PBEsol gives Al3PBiSb in P3m1 a formation enthalpy of -0.1 eV per atom.
r²SCAN gives sodium titanium chromium sulfide (Na2TiCrS4) in P2/m, No. 10 an electron spin polarization in an energy window around EF of 99.83 % and a maximum local spin moment of 3.033 μ_B.